First-principles data

Formula  Case  Theory  Remark  F_restoring on F at t = 6.11 fs [eV/Å]  F_restoring on F at t = 12.93 fs [eV/Å]  F_restoring on F at t = 19.49 fs [eV/Å]  F_restoring on F at t = 28.68 fs [eV/Å]  F_restoring on F at t = 39.5 fs [eV/Å]  F_restoring on F at t = 49.66 fs [eV/Å]
F-covered AlN(0001), θ = 0.75 per top Al atom  recoil ejection of F from the surface, 8.005 eV F recoil perpendicular to and away from the surface, site 0.49 Å below the outermost atom, 2 F–Al surface bonds, cell area 1.00 nm², 0 K, one run  r2SCAN molecular dynamics  the fragment may still share charge with the slab where its flight was stopped  3.15  3.21  2.49  1.71  1.12  0.57